First-principles data

Task: estimate the LAK on r2SCAN geometries result for an O atom (bonded to 1 In and 2 Ga; 2.67 Å from the defect) at an O vacancy (charge 0; the missing O was bonded to 1 In, 1 Ga and 1 Zn; nearest metals Zn at 1.7 Å, Ga at 1.7 Å, In at 2.5 Å, Ga at 2.6 Å and In at 2.9 Å) in amorphous InGaZnO4 (remark: such values missed their lab check; a learned potential made the glass; includes a lasting rearrangement of the glass).
Answer: ¹⁷O NMR quadrupolar coupling parameter C_Q 3.83 MHz